First-principles data

Formula & Symmetry & Method & Net moment [μB per atom] \\
\hline
orthorhombic KSrRhNbO$_{6}$ & #70 & GGA-PBEsol & 0.11 \\